[DFT (PBEsol)] V3Cu2 in I4/mmm, No. 139: elastic constant C33 = 303.5 GPa, elastic constant C44 = 68.10 GPa, Drude plasma energy (mean over directions) = 4.072 eV, Drude plasma energy (in the basal plane) = 4.488 eV, Drude plasma energy (along c) = 3.076 eV, resistivity times mean free path, ρλ (mean over directions) = 9.907 10⁻¹⁶ Ω m²
[DFT (PBEsol)] Ag2GaInS4 in I-4, No. 82: elastic constant C33 = 80.05 GPa, elastic constant C44 = 24.42 GPa, Poisson's ratio (Hill average) = 0.374, longitudinal speed of sound in a polycrystal = 4.340 km/s, transverse speed of sound in a polycrystal = 1.950 km/s, elastic Debye temperature = 232.4 K
[rVV10] Zr2S2SeTe in P3m1, No. 156: elastic constant C33 = 43.84 GPa, elastic constant C44 = 10.17 GPa, Poisson's ratio (Hill average) = 0.250
[vdW-DF2] MgZn3Se2Te2 in P3m1, No. 156: elastic constant C33 = 78.98 GPa, elastic constant C44 = 14.45 GPa, Poisson's ratio (Hill average) = 0.299, longitudinal speed of sound in a polycrystal = 3.719 km/s, transverse speed of sound in a polycrystal = 1.992 km/s, elastic Debye temperature = 213.7 K
[DFT (PBEsol)] SrCoAl6 in P4/mmm, No. 123: elastic constant C33 = 139.3 GPa, elastic constant C44 = 51.37 GPa, Poisson's ratio (Hill average) = 0.238, longitudinal speed of sound in a polycrystal = 6.481 km/s, transverse speed of sound in a polycrystal = 3.799 km/s, elastic Debye temperature = 473.0 K
[HISS+SOC] CsCuC2 in P4/mmm, No. 123: elastic constant C33 = 259.8 GPa, elastic constant C44 = 1.10 GPa, Poisson's ratio (Hill average) = 0.304
[DFT (PBEsol)] Ta3V2CN4 in P3m1: elastic constant C33 = 854.9 GPa, elastic constant C44 = 213.8 GPa, Poisson's ratio (Hill average) = 0.222, longitudinal speed of sound in a polycrystal = 7.367 km/s, transverse speed of sound in a polycrystal = 4.402 km/s, elastic Debye temperature = 675.2 K
[DFT (PBEsol)] Mg2WPt3 in P4/mmm, No. 123: elastic constant C33 = 255.4 GPa, elastic constant C44 = 99.02 GPa, Drude plasma energy (mean over directions) = 5.644 eV, Drude plasma energy (in the basal plane) = 6.142 eV, Drude plasma energy (along c) = 4.483 eV, resistivity times mean free path, ρλ (mean over directions) = 12.43 10⁻¹⁶ Ω m²
[hybrid DFT (HSE06)] RuCoNiAl3 in P4mm, No. 99: elastic constant C33 = 372.0 GPa, elastic constant C44 = 123.5 GPa, Poisson's ratio (Hill average) = 0.232, longitudinal speed of sound in a polycrystal = 7.270 km/s, transverse speed of sound in a polycrystal = 4.294 km/s, elastic Debye temperature = 617.0 K
[DFT (PBEsol)] Ti5S4 in I4/m, No. 87: elastic constant C33 = 206.1 GPa, elastic constant C44 = 75.10 GPa, Poisson's ratio (Hill average) = 0.276, longitudinal speed of sound in a polycrystal = 6.472 km/s, transverse speed of sound in a polycrystal = 3.602 km/s, elastic Debye temperature = 475.0 K
[DFT (PBEsol)] LaGa2Sb in P4/mmm, No. 123: elastic constant C33 = 99.78 GPa, elastic constant C44 = 46.27 GPa, Poisson's ratio (Hill average) = 0.241, longitudinal speed of sound in a polycrystal = 4.072 km/s, transverse speed of sound in a polycrystal = 2.378 km/s, elastic Debye temperature = 275.6 K
[hybrid DFT (HSE06)] Y2Sb in P4/nmm, No. 129: elastic constant C33 = 157.6 GPa, elastic constant C44 = 36.93 GPa, Poisson's ratio (Hill average) = 0.242, longitudinal speed of sound in a polycrystal = 4.488 km/s, transverse speed of sound in a polycrystal = 2.617 km/s, elastic Debye temperature = 284.1 K
[hybrid DFT (HSE06)] V2Os in P-3m1: elastic constant C33 = 470.2 GPa, elastic constant C44 = 172.9 GPa, Poisson's ratio (Hill average) = 0.282, longitudinal speed of sound in a polycrystal = 6.376 km/s, transverse speed of sound in a polycrystal = 3.512 km/s, elastic Debye temperature = 493.5 K
[hybrid DFT (HSE06)] ScTiN in P-6m2, No. 187: elastic constant C33 = 285.5 GPa, elastic constant C44 = 62.47 GPa, Poisson's ratio (Hill average) = 0.220, longitudinal speed of sound in a polycrystal = 7.899 km/s, transverse speed of sound in a polycrystal = 4.731 km/s, elastic Debye temperature = 650.4 K
[hybrid DFT (HSE06)] Y2LuAlO in P4/mmm: elastic constant C33 = 183.9 GPa, elastic constant C44 = 59.50 GPa, Poisson's ratio (Hill average) = 0.234, longitudinal speed of sound in a polycrystal = 5.035 km/s, transverse speed of sound in a polycrystal = 2.965 km/s, elastic Debye temperature = 356.9 K
[DFT (PBEsol)] Zr4Cu in I4/mmm, No. 139: elastic constant C33 = 142.9 GPa, elastic constant C44 = 55.54 GPa, Drude plasma energy (mean over directions) = 3.552 eV, Drude plasma energy (along c) = 2.894 eV, resistivity times mean free path, ρλ (mean over directions) = 16.34 10⁻¹⁶ Ω m², resistivity times mean free path, ρλ (in the basal plane) = 13.70 10⁻¹⁶ Ω m²
[DFT (PBEsol)] MgIr2Sn2 in P-3m1, No. 164: elastic constant C33 = 295.5 GPa, elastic constant C44 = 54.34 GPa, Drude plasma energy (mean over directions) = 5.071 eV, Drude plasma energy (in the basal plane) = 5.438 eV, Drude plasma energy (along c) = 4.241 eV, resistivity times mean free path, ρλ (mean over directions) = 13.12 10⁻¹⁶ Ω m²
[HISS+SOC] Rb2Ca2SbBi in P4mm: elastic constant C33 = 29.13 GPa, elastic constant C44 = 6.54 GPa, Poisson's ratio (Hill average) = 0.270, longitudinal speed of sound in a polycrystal = 2.865 km/s, transverse speed of sound in a polycrystal = 1.609 km/s, elastic Debye temperature = 153.1 K
[DFT (PBEsol)] Pd5InGe in P4/mmm, No. 123: elastic constant C33 = 231.2 GPa, elastic constant C44 = 70.93 GPa, Poisson's ratio (Hill average) = 0.344, longitudinal speed of sound in a polycrystal = 4.804 km/s, transverse speed of sound in a polycrystal = 2.343 km/s, elastic Debye temperature = 312.4 K
[DFT (PBEsol)] MgRhNi2C in P4/mmm, No. 123: elastic constant C33 = 437.1 GPa, elastic constant C44 = 68.26 GPa, Drude plasma energy (mean over directions) = 3.563 eV, Drude plasma energy (in the basal plane) = 3.294 eV, Drude plasma energy (along c) = 4.047 eV, resistivity times mean free path, ρλ (mean over directions) = 11.81 10⁻¹⁶ Ω m²
[DFT (PBEsol)] LaZrTaO6 in P-31c: elastic constant C33 = 146.2 GPa, elastic constant C44 = 55.31 GPa, Poisson's ratio (Hill average) = 0.325, longitudinal speed of sound in a polycrystal = 5.708 km/s, transverse speed of sound in a polycrystal = 2.908 km/s, elastic Debye temperature = 400.7 K
[DFT (PBEsol)] Ba2TiS2Te2 in I4/mmm: elastic constant C33 = 82.91 GPa, elastic constant C44 = 9.44 GPa, Poisson's ratio (Hill average) = 0.312, longitudinal speed of sound in a polycrystal = 3.805 km/s, transverse speed of sound in a polycrystal = 1.987 km/s, elastic Debye temperature = 217.6 K
[DFT (PBEsol)] MoAl5 in P-62m, No. 189: elastic constant C33 = 180.1 GPa, elastic constant C44 = 40.62 GPa, Drude plasma energy (mean over directions) = 4.130 eV, Drude plasma energy (in the basal plane) = 3.714 eV, Drude plasma energy (along c) = 4.858 eV, resistivity times mean free path, ρλ (mean over directions) = 12.89 10⁻¹⁶ Ω m²
[PBEsol0+SOC] BaCdO2 in P3_121, No. 152: elastic constant C33 = 106.3 GPa, elastic constant C44 = 19.48 GPa, Poisson's ratio (Hill average) = 0.388, longitudinal speed of sound in a polycrystal = 4.207 km/s, transverse speed of sound in a polycrystal = 1.802 km/s, elastic Debye temperature = 227.6 K
[DFT (PBEsol)] Na2CdTiO4 in I-4, No. 82: elastic constant C33 = 72.68 GPa, elastic constant C44 = 33.46 GPa, Poisson's ratio (Hill average) = 0.353, longitudinal speed of sound in a polycrystal = 4.978 km/s, transverse speed of sound in a polycrystal = 2.375 km/s, elastic Debye temperature = 322.9 K
[DFT (PBEsol)] K2AlF6 in P-3m1: elastic constant C33 = 38.56 GPa, elastic constant C44 = 11.26 GPa, Poisson's ratio (Hill average) = 0.320, longitudinal speed of sound in a polycrystal = 3.944 km/s, transverse speed of sound in a polycrystal = 2.029 km/s, elastic Debye temperature = 281.3 K
[DFT (PBEsol)] Mg2RhAu4 in I4/mmm, No. 139: elastic constant C33 = 154.8 GPa, elastic constant C44 = 62.30 GPa, Poisson's ratio (Hill average) = 0.312, longitudinal speed of sound in a polycrystal = 3.971 km/s, transverse speed of sound in a polycrystal = 2.078 km/s, elastic Debye temperature = 265.5 K
[DFT (PBEsol)] W3TiV2C6 in P3m1, No. 156: elastic constant C33 = 529.0 GPa, elastic constant C44 = 230.6 GPa, Poisson's ratio (Hill average) = 0.270, longitudinal speed of sound in a polycrystal = 7.327 km/s, transverse speed of sound in a polycrystal = 4.110 km/s, elastic Debye temperature = 638.6 K
[DFT (PBEsol)] In4BAs3Sb2 in R3m, No. 160: elastic constant C33 = 113.6 GPa, elastic constant C44 = 20.63 GPa, Poisson's ratio (Hill average) = 0.350, Vickers hardness (empirical estimate) = 2.648 GPa, longitudinal speed of sound in a polycrystal = 3.682 km/s, transverse speed of sound in a polycrystal = 1.766 km/s
[DFT (PBEsol)] WS2O in P6/mmm, No. 191: elastic constant C33 = 403.6 GPa, elastic constant C44 = 34.06 GPa, highest zone-centre vibration of the computed cell = 587.4 cm⁻¹, Poisson's ratio (Hill average) = 0.242, longitudinal speed of sound in a polycrystal = 6.231 km/s, transverse speed of sound in a polycrystal = 3.635 km/s
[DFT (PBEsol)] Sc2CdO4 in R3m, No. 160: elastic constant C33 = 238.3 GPa, elastic constant C44 = 21.35 GPa, Poisson's ratio (Hill average) = 0.394, longitudinal speed of sound in a polycrystal = 6.416 km/s, transverse speed of sound in a polycrystal = 2.688 km/s, elastic Debye temperature = 383.9 K
[DFT (PBEsol)] Zr6AuP2 in P-62m: elastic constant C33 = 198.9 GPa, elastic constant C44 = 79.02 GPa, Poisson's ratio (Hill average) = 0.297, longitudinal speed of sound in a polycrystal = 5.417 km/s, transverse speed of sound in a polycrystal = 2.911 km/s, elastic Debye temperature = 362.3 K